Calculated properties

Task: estimate the PBEsol + non-self-consistent spin-orbit coupling on rescaled r2SCAN geometries result for a free-standing 2.23 nm thick (110) film of cubic Mo in Im-3m, cubic (10-monolayer film, J ∥ [1-1-1], 300 K) (remark: not checked against measurements).
Answer: ballistic conductance per width 37.6 G₀/nm, ballistic conductance per cross-sectional area 1.32 ×10¹⁵ S/m², ratio to the bulk's ballistic conductance per area 1.03 and ratio to the bulk's conductivity (at the same constant relaxation time) 0.872

Task: estimate the r2SCAN ΔSCF on HSE06 geometries result for a Si atom (bonded to 4 O at 1.58 to 1.89 Å; 3.2 Å from the defect's centre; 2.3 Å into the amorphous SiO2 from the interface at the C face (000-1) of 4H-SiC) at an O vacancy (charge +2; 3.8 Å into the amorphous SiO2 from the interface at the C face (000-1) of 4H-SiC) in a stack of SiO<sub>2</sub> on polar 4H-SiC surfaces (remark: atoms' shifts narrowly missed their lab check; one small model of the interface; atoms move off their sites; the frozen core made Si's shifts 12% too large in test molecules; includes this model's interface dipole).
Answer: core-level Si 2p binding-energy shift (relative to the mean line inside the 4H-SiC without the defect) 4.23 eV

Q: What does ωB97M-V//ωB97X-D3(BJ) give for gaseous MoCp2Br2 (name: dibromobis(cyclopentadienyl)molybdenum)?
A: The Mo 4d share of the extra electron's orbital in the fragmented anion is 80 %, the C 2p share of the extra electron's orbital in the fragmented anion is 14 % and the root-mean-square radius of the extra electron's orbital in the fragmented anion is 1.5 Å.

Task: estimate the r²SCAN result for Au on Si's site in α-quartz SiO2 in P3221 (net spin 0 μB at charge -1 and 1 μB at charge -2).
Answer: mass-weighted displacement ΔQ between the charge states (-1/-2) 17.25 amu^½ Å and largest displacement of an atom between the charge states (-1/-2) 1.53 Å

Task: estimate the r2SCAN+rVV10 result for a free-standing (001) film of 6 cation layers cut from anatase (I41/amd) TiO2 (at -2% biaxial strain, bare) (remark: the same calculation in HSE06 missed its lab check; the k-mesh can miss a band edge).
Answer: ionisation energy (from the bulk band edge, mean of both faces) 7.45 eV

Task: estimate the LDA result for antipolar o-ZrO<sub>2</sub> (Pbca) with 12.5% of cation sites occupied by In and 12.5% by Ta (cell and ions relaxed to zero stress, single Zr<sub>24</sub>In<sub>4</sub>Ta<sub>4</sub>O<sub>64</sub> SQS cell) (remark: not checked against measurements).
Answer: shortest edge of the pseudocubic cell 4.974 Å, middle edge of the pseudocubic cell 5.025 Å and longest edge of the pseudocubic cell 5.196 Å

Task: estimate the PBE0-D3(BJ)//ωB97X-D3(BJ) result for the electron-attachment-induced fragmentation of vapor-phase GeH<sub>3</sub>(SiH<sub>3</sub>) into GeH<sub>2</sub>(SiH<sub>3</sub>)⁻ and neutral H (remark: not checked against measurements).
Answer: thermochemical threshold energy at 0 K 1.40 eV

Q: What does r2SCAN-D4//ωB97X-D3(BJ) give for the gas-phase reaction e + MoH<sub>6</sub> → MoH<sub>5</sub>⁺ + H + 2e with rearrangement of the fragment ion (remark: not checked against measurements)?
A: The thermochemical threshold energy at 0 K is 10.23 eV.

Task: estimate the DD-r2SCAN result for a substitutional gold impurity in diamond (C) (lowest-energy configuration for each charge state).
Answer: isotropic principal value of the elastic dipole (positive if it expands the crystal) (charge 0) 45.5 eV

Task: estimate the r2SCAN+rVV10//rev-vdW-DF2 result for the reaction Ir(CH2CHCH2)(CO)3* → Ir(CH2CCH2)(CO)3* + H* on Ir(211) (remark: this method puts whole depositions too far uphill).
Answer: reaction energy (each species adsorbed separately) -1.20 eV

Task: estimate the HSE06 result for iron at an interstitial site in 4H-SiC (4H polytype, charge +1, spin 3/2, about C3v symmetry, nucleus: C with 4 Si at 1.88 to 1.89 Å, 4.99 Å from the atom with the most spin, mean of 3 alike).
Answer: isotropic ¹³C hyperfine coupling a 1.09 MHz, axial ¹³C hyperfine coupling b (A∥ = a + 2b) 0.24 MHz, net spin on the atom (in its Voronoi cell) 0.003 electrons and net p spin on the atom (in its PAW sphere) 0.001 electrons

Q: What does r2SCAN+rVV10 give for pseudomorphic Pd on Os(0001) (remark: this method missed its lab check on wetting)?
A: The binding energy per atom of the first monolayer against free atoms (positive if bound) is 5.00 eV and the energy per atom to bury the first monolayer under the substrate's top layer is 1.27 eV.

Q: What does r2SCAN+rVV10 give for the reaction NH2(surface) + 1/2 Cl2(g) → Cl(surface) + 1/2 N2(g) + H2(g) on AlN(0001) with a mixed termination of 75% Al–NH<sub>2</sub> and 25% Al–NH<sub>3</sub>, after Cl replaces 3.0 × 10¹⁴ NH<sub>2</sub> per cm² (1.00 nm² surface cell) (remark: not checked against measurements; the polar slab has an unscreened field)?
A: The mean reaction energy (from zero up to this coverage) is -0.97 eV.

Task: estimate the a collision-limit estimate on PBE0-D3(BJ) result for the gas-phase reaction AlH2I → AlHI + H (remark: not checked against measurements).
Answer: log10 of an upper bound on the high-pressure rate constant in s⁻¹ (200 °C) -18.8, log10 of an upper bound on the high-pressure rate constant in s⁻¹ (300 °C) -12.6 and log10 of an upper bound on the high-pressure rate constant in s⁻¹ (400 °C) -8.2

Q: What does r2SCAN+rVV10 give for Pca21-phase Hf<sub>0.5</sub>Zr<sub>0.5</sub>O<sub>2</sub> with lanthanum on 6.25% of its cation sites, 1.56% of its O sites vacant to compensate and a further 3.12% vacant without compensation (stress-free, one Hf<sub>15</sub>Zr<sub>15</sub>La<sub>2</sub>O<sub>61</sub> SQS, monodomain, 1 = long axis, 3 = polarization direction with fluorite as the nonpolar reference) (remark: not checked against measurements)?
A: The elastic constant C11 is 352 GPa, the elastic constant C22 is 355 GPa, the elastic constant C33 is 342 GPa, the elastic constant C23 is 118 GPa, the elastic constant C13 is 109 GPa and the elastic constant C12 is 140 GPa.

Q: What does r²SCAN give for an O atom (bonded to 2 In and 1 Ga; to 2 In, 1 Ga and 1 Zn without the defect; 3.24 Å from the defect) at an O vacancy (charge +2; the missing O was bonded to 1 In and 3 Zn; nearest metals Zn at 1.9 Å, Zn at 2.1 Å, In at 2.6 Å, Zn at 2.9 Å and Ga at 3.3 Å) in InGaZnO<sub>4</sub> (amorphous, quench rate = 270 K/ps) (remark: such values missed their lab check; a learned potential made the glass; includes a lasting rearrangement of the glass)?
A: The quadrupole coupling C_Q of ¹⁷O is 2.91 MHz and the field-gradient asymmetry η is 0.44.